Formula; Symmetry; Functional; Volume per atom [Å^3/atom]
HfTaAg; P4/nmm; r2SCAN; 19
Sr2ZrPbO6; R3; SevenNet-l3i5 (machine-learned potential); 15
TiNb3Mo5; Imm2; PBEsol; 16
Co6CuAg; Pmm2; EAM (force field); 12